At the r²SCAN level, C_i near the SiO₂/4H-SiC(1-100) interface (1.0 Å into the amorphous SiO2 from interface 2, bonded to 1 C + 1 O at charge +2, bonded to 1 C + 1 O + 1 Si at charge -2) (remark: one site in one model; one charge is only metastable; includes a wider rearrangement of the stack; the defect moves or rebonds away from this site; not converged with the cell's size; the same calculation in HSE06 missed its lab check) shows a thermodynamic charge-state transition energy (+2/0) measured from the valence band top of 4H-SiC of -0.15 eV, a thermodynamic charge-state transition energy (+1/0) measured from the valence band top of 4H-SiC of -0.31 eV and a thermodynamic charge-state transition energy (0/-1) measured from the valence band top of 4H-SiC of 3.47 eV.